Calculated properties

formula  symmetry  case  functional  result  lab value
Ag3AuTe2  I4132  -  r2SCAN  density 9.00 g/cm³; energy above competing phases 0 meV/atom; cohesive energy 2.86 eV/atom  density 9.214 g/cm³ (petzite, cubic, 298 K, X-ray density)
Na2BeO2  No. 69  -  r2SCAN  density 2.71 g/cm³; energy above competing phases 155 meV/atom; cohesive energy 4.25 eV/atom  -
Sc2Ta3Ir5  No. 11  -  r2SCAN  density 16.23 g/cm³; energy above competing phases 61 meV/atom; cohesive energy 7.53 eV/atom; states at Fermi level 0.49 per eV per atom  -
AcPtPb  No. 194  -  r2SCAN  density 12.22 g/cm³; energy above competing phases 101 meV/atom; cohesive energy 4.86 eV/atom; states at Fermi level 0.66 per eV per atom  -
NiCoV2O7  Cc  -  r2SCAN+U  density 3.74 g/cm³; energy above competing phases 25 meV/atom  -
FeTiAsSe2  P21/m  -  r2SCAN+rVV10  density 5.85 g/cm³; energy above competing phases 70 meV/atom; cohesive energy 4.43 eV/atom; states at Fermi level 0.46 per eV per atom  -
Sr2Cu2Tc2O7  No. 1  -  r2SCAN+U  density 6.37 g/cm³; energy above competing phases 66 meV/atom  -
RuSi2As4  No. 61  treated as non-magnetic  r2SCAN+rVV10  density 5.76 g/cm³; cohesive energy 4.29 eV/atom  -
Mn3Au4O8  No. 10  -  r2SCAN+U  density 9.82 g/cm³; states at Fermi level 0.086 per eV per atom  -
TcNi2B2  No. 12  -  r2SCAN  density 8.56 g/cm³; cohesive energy 5.86 eV/atom; states at Fermi level 0.539 per eV per atom  -
Mn2MoO5  No. 141  -  r2SCAN  density 4.31 g/cm³; energy above competing phases 120 meV/atom; cohesive energy 5.29 eV/atom  -
NdFeTe3  No. 129  -  HSE06+D3  density 7.06 g/cm³  -
SmCuHg  No. 194  -  r2SCAN  density 10.62 g/cm³; states at Fermi level 0.559 per eV per atom  -
Ca2Sc2O5  No. 164  -  r2SCAN  density 3.76 g/cm³; energy above competing phases 143 meV/atom; cohesive energy 6.38 eV/atom  -
YMg3N3  No. 148  -  r2SCAN  density 3.62 g/cm³; energy above competing phases 171 meV/atom; cohesive energy 4.42 eV/atom  -
HfMoO5  P4/nmm  -  r2SCAN+rVV10  density 5.12 g/cm³; energy above competing phases 286 meV/atom; cohesive energy 6.42 eV/atom  -